First-principles data

When the reaction O-H* + Ru(tmm)(CO)3 → O-Ru(CO)3(tmm·H)* (Ru(tmm)(CO)3 = tricarbonyl(trimethylenemethane)ruthenium) at a full inhibitor layer of 1,3-diisopropylimidazol-2-ylidene (bound by IiPr + H* → C9H17N2*; 0.7 per nm²) on SiOCH model surface of methylated a-SiO2 (2.8 Si-CH3/nm², 1.4 OH/nm²) (in-plane cell area 1.45 nm²) is calculated with optB88-vdW//r²SCAN+rVV10 (remark: not checked against measurements; one patch of a glass that a learned potential made; the slab may have a lower form), the transition-state energy (relative to the separated reactants) is 1.87 eV, the activation barrier (from the adsorbed state) is 2.63 eV, the shift of the transition-state energy by the inhibitor (inhibited less uninhibited surface, each at its best site) is 1.65 eV and the reaction energy (from the separated reactants to the adsorbed products) is 0.84 eV.
When the reaction [C5H13O2Si]* + MoCl5 → Cl* + [C5H13O2Si]MoCl4* at a full inhibitor layer of trimethoxy(propyl)silane (bound by Si(nPr)(OMe)3 + H* → SiC5H13O2* + CH4O; 2.5 per nm²) on amorphous HfO2 with 6.7 OH/nm² (in-plane cell area 1.19 nm²) is calculated with HSE06-D3(BJ)//r²SCAN+rVV10 (remark: not checked against measurements; an unconfirmed saddle; its electronic state is in doubt; one patch of a glass that a learned potential made), the transition-state energy (relative to the separated reactants) is 0.52 eV and the activation barrier (from the adsorbed state) is 1.10 eV.
When the reaction Ru(EtCp)2 → C14H17Ru* + H* (by C-H scission; Ru(EtCp)2 = bis(ethylcyclopentadienyl)ruthenium) at a full inhibitor layer of (3-aminopropyl)triethoxysilane (bound by APTES → SiC9H22NO3* + ½ H2; 1.3 per nm²) on bare Ru(0001) (1.57 nm² cell) is calculated with rev-vdW-DF2//r²SCAN+rVV10 (remark: not checked against measurements; the inhibitors move aside, over an unknown barrier), the transition-state energy (relative to the separated reactants) is 0.07 eV, the activation barrier (from the adsorbed state) is 0.90 eV, the shift of the transition-state energy by the inhibitor (inhibited less uninhibited surface, each at its best site) is 1.91 eV and the reaction energy (from the separated reactants to the adsorbed products) is -0.84 eV.
When the reaction MoO2Br2 → MoO2Br* + Br* on bare W(110) (1.13 nm² cell) is calculated with RPBE//r²SCAN+rVV10 (remark: r2SCAN+rVV10 missed its lab check on barriers; a higher saddle may lie on the way; the saddle may be that of another motion), the transition-state energy (relative to the separated reactants) is -3.29 eV and the largest barrier from a minimum on the path itself is 0.10 eV.
When the reaction [C4H3S]* + HfCp(NMe2)3 → NMe2* + [C4H3S]Hf(C5H5)(NMe2)2* (HfCp(NMe2)3 = (cyclopentadienyl)tris(dimethylamido)hafnium) at a full inhibitor layer of thiophene (bound by thiophene → C4H3S* + ½ H2; 4.7 per nm²), less one molecule per cell, on bare Cu(111) (1.48 nm² cell) is calculated with optB88-vdW//r²SCAN+rVV10 (remark: not checked against measurements; from a constrained structure, not a true saddle), the transition-state energy (relative to the separated reactants) is 1.68 eV and the activation barrier (from the adsorbed state) is 2.59 eV.
When the reaction [C4H7O2]* + Ru(EtCp)2 → EtCp* + [C4H7O2]Ru(EtCp)* (Ru(EtCp)2 = bis(ethylcyclopentadienyl)ruthenium) at a full inhibitor layer of butanoic acid (bound by nPrCOOH → C4H7O2* + ½ H2; 5.6 per nm²), less one molecule per cell, on clean TiN(100) (in-plane cell area 1.78 nm²) is calculated with optB88-vdW//r²SCAN+rVV10 (remark: not checked against measurements; a lower path may exist; from a constrained structure, not a true saddle), the transition-state energy (relative to the separated reactants) is 4.86 eV and the activation barrier (from the adsorbed state) is 5.81 eV.